PBEsol predicts that Au_Pd (12-fold site) in Pd₅AgSi (space group P4/mmm) (site fraction 1/20) has a substitution energy of -0.17 eV.
vdW-DF3-opt2 predicts that a (100) thin film of HfGeTe (around 10 Å in thickness) has a work function of 4.60 eV.
HISS predicts that Ta₂RuNiSi₂(112̄0) (space group R3m) (4.1 Å thick) has an ionization potential of 4.45 eV.
PBEsol gives In₃Al₂AsSb₄ (space group I4̄m2) a bulk modulus of 49 GPa.